First-principles data

We ran HISS on chlorine interstitial close to the amorphous HfO₂/amorphous In₃GaZn₂O₈ interface (0.3 Å into the amorphous In3GaZn2O8 from interface 2, bonded to 1 O + 1 Zn at charge +1, bonded to 2 Hf + 1 Zn at charge -1, Fermi level at the VBM of amorphous In3GaZn2O8, against Cl2 molecules) (remark: one site in one model; includes a wider rearrangement of the stack; not converged with the cell's size; not checked against measurements) and found that its formation energy, charge state +1 is 0.24 eV and its formation energy, charge state 0 is 2.99 eV. When layered hexagonal AlN co-doped with 8.33 cat% Zn and 8.33 cat% Zr, held flat (Al₄₀Zn₄Zr₄N₄₈ SQS supercell, one configuration, coherent with wurtzite (0001) at -3% biaxial strain) is calculated with LDA (remark: not checked against measurements), the ΔE relative to the wurtzite film is 565.2 meV per formula unit. We ran ωB97X-D3(BJ) on gaseous Rh(iPr-amd)(C2H4)⁻ (doublet, anion of: (N,N'-diisopropylacetamidinato)(ethylene)rhodium) and found that its stockholder (Hirshfeld) charge on Rh is 0.16 e, its q_Hirshfeld(N,N'-diisopropylacetamidinato) is -0.60 e, its Hirshfeld fragment charge q(C2H4) is -0.56 e, its Hirshfeld Nα − Nβ for the Rh atom is 0.99, its Hirshfeld spin population on the N,N'-diisopropylacetamidinato ligand is 0.04 and its Hirshfeld spin density on the ethylene (C2H4) ligand is -0.03. When the reaction Si-O + HCl → Si-Cl + H-O of one molecule with one Si-O bond in amorphous SiOCN (hydrogen content 11 at.%, cell composition Si₄₀O₄₀N₁₈C₁₀H₁₄) (one site picked for a low-lying TS, d(Si–O) = 1.62 Å, ∠Si–O–Si = 111°, attacked Si bound to 3 O + 1 N, leaving O to 2 Si) is calculated with PBE0-D3(BJ) on r²SCAN+rVV10 geometries (remark: the same calculation in r2SCAN+rVV10 missed its lab check on reaction energies; the glass is a bond-switching model; the attacked bond doesn't fully break), the energy of reaction from the separated gas molecule and glass, negative when energetically favored is 0.03 eV. When a pair made of a Lu dopant on a Hf site and an In dopant on a Hf site in monoclinic HfO₂ (P2₁/c) (charge -1, spin 1/2, about C1 symmetry, nucleus: In with 7 O at 2.11 to 2.38 Å, part of the defect, 2.28 Å from the atom with the most spin) is calculated with HSE06 (remark: this charge is never the stable one; the isotropic part lacks core polarization), the Fermi contact hyperfine parameter a of ¹¹⁵In is -55.0 MHz and the ¹¹⁵In anisotropic HF coupling A_aniso (A∥ = A_iso + 2A_aniso) is -1.15 MHz. We ran r²SCAN on NiSi₂(111) (Si-terminated)/3C-SiC(111) (Si-terminated) CSL interface with P in place of Ni (solute at the most compressed of the Ni sites, 1.13 nm² of interface per solute, matching 9:13 surface unit cells, rotated 13.9°, SiC at 2.9% and 2.9% strain) (remark: not checked against measurements; an idealized interface, with no sites tried inside the SiC) and found that its segregation energy from substitutional solution in the NiSi₂ bulk (negative when the solute is bound) is -0.56 eV. We ran transition-state theory on RPBE//r²SCAN+rVV10 on the etch step CF4(g) → CF3 (on 2 Ru) + F (on 1 Al and 1 Ru) (CF4 breaking its C-F bond) on clean RuAl(110) (1.00 nm² surface cell) (remark: not checked against measurements; its electronic state is in doubt; r2SCAN+rVV10's magnetism here may be an artefact) and found that its log10 of the reaction rate per free site (s⁻¹) from the gas at 1 Torr and 25 °C is -25.2, its log10 of the reaction rate per free site (s⁻¹) from the gas at 1 Torr and 250 °C is -12.7 and its log10 of the reaction rate per free site (s⁻¹) from the gas at 1 Torr and 600 °C is -5.7. We ran LC-ωPBE-D3(BJ)/SMD//B3LYP-D4 on the aqueous cleavage of the Ga-O bond of GaCl2(H2O)-OGa(OH)2(H2O) (a cluster model of Ga2O3) by HF2⁻ (3 further explicit waters, etchant at 1 mol/L, a path on which the metal first binds the new group) (remark: this method missed its lab check; includes the metal's uptake of water; the metal may hold too few waters; forms with a further bridge, which can be much lower, were left out) and found that its relative free energy of the product complex (PC) at 25 °C, with the sum of the isolated reactants set to zero is -7.6 kJ mol⁻¹. When a Zn atom (bonded to 4 O; 3.31 Å from the defect) at an O vacancy with one H 3.1 Å away (charge -1; as H on metal; the missing O was bonded to 1 In, 1 Ga and 2 Zn; the metals nearest to the vacant site are In at 1.7 Å, In at 2.1 Å, Zn at 2.2 Å, Ga at 2.7 Å and Zn at 3.2 Å) in amorphous In-Ga-Zn oxide (In:Ga:Zn = 1:1:2) is calculated with r²SCAN (remark: such values missed their lab check; a learned potential made the glass; metals trap two of the electrons, and in HSE06 such forms are almost never as stable as charge +1; includes a lasting rearrangement of the glass), the ⁶⁷Zn NMR quadrupolar coupling parameter C_Q is 17.6 MHz and the ηQ is 0.51. When Al on Si's site next to B on Si's site in 4H-SiC (P63mc) (4H polytype, charge -1, spin 1/2, on the hexagonal site of Si and the quasi-cubic site of Si, about Cs symmetry, nucleus: C with 4 Si at 1.88 to 1.89 Å, 2.95 Å from the atom with the most spin) is calculated with r²SCAN on HSE06 geometries, the Voronoi spin population of the atom is 0.037 electrons. When an unsupported 6-cation-layer slab model of the rutile (P42/mnm) TiO₂ (110) surface (2 × 1 lateral supercell, no passivation, La_Ti ×1 and F_O ×1 per 38 Å² cell, dopants in the second cation plane) is calculated with LDA on r²SCAN+rVV10 geometries (remark: the same calculation in r2SCAN+rVV10 missed its lab check), the La segregation energy with respect to the middle of the slab (negative values favour segregation) is -0.647 eV per La. When a pair made of a Si dopant on an Al site and a N dopant on an O site in rhombohedral LaAlO₃ (R3̄c) (charge +4, C1 symmetry, local vibrational mode: the 3rd highest of 5 found about its light atoms, shared by the defect's N and Si) is calculated with r²SCAN, the KE(defect N)/KE(mode) is 0.30, the KE(defect Si)/KE(mode) is 0.29, the fraction of the mode's kinetic energy on an O atom 1.60 Å from the defect's Si (larger fraction of 2 such atoms) is 0.20, the mode kinetic energy fraction on O at 1.60 Å from the defect Si atom (lower value of 2 such neighbors) is 0.14, the mode kinetic energy fraction on O at 1.45 Å from the defect's N is 0.03 and the inclination to the c axis of the motion of the nitrogen atom in the defect is 51 degrees. We ran optB88-vdW//rev-vdW-DF2 on the reaction Ir(acac)3(g) + 11 HCOOH(g) → Ir(s) + 2 CO2(g) + 24 CO(g) + 43/2 H2(g) (acac: acetylacetonate) (remark: this method missed its lab check, putting depositions too far uphill) and found that its electronic energy change of the reaction, ΔE is 29.26 eV, its ΔG at 200 °C with each gas at 1 bar is 0.03 eV, its ΔG at 300 °C with each gas at 1 bar is -4.87 eV and its ΔG at 400 °C with each gas at 1 bar is -9.80 eV. We ran TASK on V_O + 2 H near the a-La₂O₃/a-SiO₂ interface (6.0 Å into the a-SiO₂ from interface 1) (remark: one site in one model; one charge is only metastable; the passivant doesn't stay bonded at the defect; the defect moves or rebonds away from this site; its rebonding leaves an atom further out short of a bond; an unsure charge correction; the same calculation in HSE06 missed its lab check) and found that its +3/+2 CTL referenced to the VBM of amorphous La₂O₃ is -0.14 eV. We ran r²SCAN+rVV10 on the etch step H2O2(g) → H2O (near the surface, with no covalent bond to it) + O (on the site's neighbour Si and a further Si), with the surface's Si-Si parted (the first reaction of H2O2 near the Si-Si back bond of (*Si)2(*SiH)SiH; biaxially strained by -2%) on Si(100)-(2×1), with one H on each dimer atom (1.14 nm² cell) (remark: a structure isn't fully relaxed) and found that its change in zero-point energy from the separated reactants to the product is -0.02 eV. When the reactant complex of the gas-phase ligand exchange ScBr3 + SiF4 → ScBr2F + SiBrF3 (singlet) is calculated with ωB97X-D3(BJ), the Si–Br distance (bond formed in the reaction) is 3.61 Å and the MBO(Si–Br) for the bond formed during the reaction is 0.04. When Ga-substituted Si₃Ge (P-4m2, 0.694% of Si atoms replaced, dopant density 2.5×10²⁰ cm⁻³) (chemically ordered alloy, supercell of neutral dopants, mm2 dopant site with 2 Si and 2 Ge nearest neighbors, lattice constants from undoped r2SCAN) is calculated with r²SCAN (remark: not checked against measurements; another form is close in energy, and other methods may prefer it), the ⟨dNN⟩ around Ga is 2.401 Å, the min. NN distance of Ga is 2.386 Å, the maximum nearest-neighbor (NN) distance d_max of Ga is 2.416 Å, the off-centre displacement of gallium is 0.01 Å, the average first-shell distance around the replaced atom in the undoped lattice is 2.379 Å and the average linear lattice strain if the cell were allowed to relax is 0.023 %. We ran HSE06 ΔSCF on r²SCAN+rVV10 geometries on an N atom (in a molecule with no bond to the surface; bonded to 2 C and Si; accepting an H bond from O) of intact adsorbed SiH3(NMe2) on α-cristobalite SiO2(101) with 4.9 single silanols per nm² (coverage 0.61 per nm²) (remark: its lab check passed, but had no case like this) and found that its binding energy Eb of the nitrogen 1s level with respect to the vacuum level of the surface without adsorbates (calibrated to one measured line) is 404.81 eV. We ran LAK with a full core hole on r²SCAN geometries on an O atom (neighbours Zn at 2.01 Å (which has 4 O), Zn at 2.01 Å (5 O), In at 2.09 Å (5 O), Zn at 2.10 Å (4 O)) in a-In-Zn-O (cation ratio In:Zn = 1:3) (no defects, quench #6, broadening = 1 eV, energy calibrated to expt. ZnO peak) (remark: such values missed their lab check; a learned potential made the glass) and found that its location of the 5th of 5 maxima in the O K-edge absorption cross-section is 547.0 eV. When an O atom (bonded to 1 In and 2 Ga at 1.86 to 2.05 Å) in amorphous indium gallium zinc oxide with an atomic ratio of In:Ga:Zn = 3:1:1 (pristine structure from quench run 7) is calculated with LAK on r²SCAN geometries (remark: such values missed their lab check; a learned potential made the glass), the C_Q(¹⁷O) is 5.81 MHz. We ran r²SCAN+rVV10//rev-vdW-DF2 on gaseous Ga2(C4H7O3)2(Me)4 in the saturated vapor over solid Ga2(C4H7O3)2(Me)4 (C4H7O3 has SMILES COC(=O)C(C)[O-]) (molecular P21 phase with a 2-formula-unit primitive cell) (remark: the same calculation in rev-vdW-DF2 missed its lab check on differences between like compounds; melting and decomposition are ignored) and found that its mole fraction in the saturated vapor at a total pressure of 1 Torr is 0.98. When the 90 O atoms in amorphous In-Ga-Zn oxide (In:Ga:Zn = 2:1:3) (defect-free, quenched sample 6) is calculated with r²SCAN (remark: not checked against measurements; a learned potential made the glass), the standard deviation of the initial-state O 1s core-level shift across atoms is 0.38 eV, the initial-state min(EB) − ⟨EB⟩ for O 1s is -0.75 eV and the maximum initial-state O 1s binding-energy shift relative to the mean over these atoms is 0.96 eV. When a Ga atom (neighbours O at 1.86, 1.86, 1.87 and 1.90 Å; nearest metal Zn at 2.76 Å; 1.98 Å from the defect) at an O vacancy (charge +2; the missing O was bonded to 2 Ga and 1 Zn; nearest metals Ga at 2.0 Å, Zn at 2.5 Å, Zn at 3.1 Å, Ga at 3.2 Å and Zn at 3.4 Å) in amorphous indium gallium zinc oxide with an atomic ratio of In:Ga:Zn = 1:3:6 is calculated with HSE06 ΔSCF on r²SCAN geometries (remark: not checked against measurements; a learned potential made the glass; includes a lasting rearrangement of the glass; without the cell's charged background, about 0.2 eV higher per unit of positive charge), the Ga 2p core-level shift (CLS) from the mean Ga binding energy in the pristine film is 0.63 eV. We ran LAK on r²SCAN geometries on Zn₂SnO₄ (P₄₁₂₂) doped with 1.5×10^21 cm^-3 Ti on Zn sites (6.25% substitution) (ordered array of neutral impurities, 6 nearest-neighbor O, pure host's r2SCAN lattice, local symmetry 2, spin-orbit coupling neglected) (remark: not checked against measurements) and found that its band center of the minority-spin Ti d impurity band in the conduction band relative to E_VBM is 5.04 eV, its lower band edge of the minority-spin Ti d states inside the conduction band, above EV is 4.49 eV, its E_top(Ti d, minority spin, in CB) − E_VBM is 5.84 eV, its electron occupancy of the spin-down (minority) Ti d level in the conduction band is 0.0 % and its share on Ti of the minority-spin Ti d level in the conduction band is 65 %. When the Ti_Ru-N_i pair in hexagonal Ru (P6₃/mmc) (96-site supercell, pair separation 1.98 Å, 4 common host neighbors, N coordinated by 5 Ru) is calculated with r²SCAN, the change in relaxation volume upon pair formation is -0.9 Å3, the maximum host-atom displacement is 0.13 Å, the Ti Bader charge is 1.48 e, the minimum Ti-Ru distance is 2.58 Å, the off-center displacement of Ti is 0.11 Å and the N Bader charge is -1.19 e. We ran r²SCAN+rVV10 on a shorted capacitor of polar (Pca21) Hf0.5Zr0.5O2 (001) between Ta-ended TaN(111) electrodes (8 cation planes thick, ordered alloy, rock-salt TaN strained to fit the film, abrupt single-domain model, polarization counted from cubic fluorite, with 1/2 O removed and 1/2 N added for each outermost cation at its top interface, polarized toward the top interface, at the interface that the polarization points away from) (remark: not checked against measurements; an electrode reconstructed) and found that its interlayer spacing between the last cation layer of the film and the first electrode layer is 2.78 Å, its first-layer buckling of the electrode is 0.12 Å, its net charge of the nearer electrode half by Bader partitioning, normalised to interface area is 4.94 e/nm², its mean Bader charge q_Bader of the film's outermost O is -1.35 e and its height of the film's outermost O atom relative to its last cation plane is 1.57 Å. When CeO2 (Fm-3m) (fluorite-type structure, in tension along [100], other stresses relaxed) is calculated with r²SCAN (remark: run without spin, though a magnetic state lies lower at the highest stress), the transverse strain ε_[010] under an applied tensile strain of 1% is -0.2 %, the transverse strain ε_[010] under an applied tensile strain of 2.5% is -0.6 % and the transverse strain ε_[010] under an applied tensile strain of 5% is -1.1 %. We ran r²SCAN+rVV10 on a 3-atom Mg cluster on bare GaN(10-10) (lowest flat-lying form) and found that its shortest Mg-Mg bond length in the cluster is 3.00 Å, its minimum distance to surface N atoms is 2.05 Å, its Q_Bader of the cluster is 3.44 e, its Hirshfeld net spin population N↑ − N↓ of the cluster is 0.7 μB and its cluster–substrate binding energy excluding the relaxation of the detached cluster (positive = bound) is 5.52 eV. When the Si(OH)₂F-NHSiH₃ + 2 HF reaction in water (Si–N cleavage, silicon nitride cluster model) (1 M pre-complexed etchant, +3 explicit H2O, associative route, alternative to the lowest route found) is calculated with ωB97M-V/SMD//B3LYP-D4 (remark: this method missed its lab check; ωB97M-V's Si-N barriers are far below those from measured etch rates), the largest free energy barrier at 25 °C measured from the reactants or any preceding minimum is 44.1 kJ mol⁻¹. We ran binary-encounter-Bethe (BEB) theory on Hartree-Fock orbitals with an ωB97M-V threshold on gaseous Ca(O2CH)2 (name: bis(formato)calcium) (remark: this method missed its lab check) and found that its peak electron-impact total ionization cross section (TICS) is 11.0 Å². When SiH2I adsorbed on Si-terminated tetragonal MoSi2(112) precovered with 3.6 (Cp) per nm² (1.65 nm² cell) is calculated with rev-vdW-DF2 (remark: this method missed its lab check on clean surfaces; the layer rearranges into a higher form than its reference, and a lower one may exist; the search may have missed a lower arrangement of the layer), the energy of formation from SiH₄(g), HI(g) and H₂(g) is -0.70 eV. We ran r²SCAN on HSE06 geometries on a pair made of an Y dopant on a Hf site and a Ti dopant on a Hf site in zircon-type HfSiO₄ (charge 0, spin 1/2, about C1 symmetry, nucleus: O with 1 Si at 1.62 Å and 2 Hf at 2.20 to 2.26 Å, 4.53 Å from the atom with the most spin) and found that its electric quadrupole interaction constant eQV_zz/h of O-17 is 3.45 MHz and its Voronoi spin population of the atom is 0.030 electrons.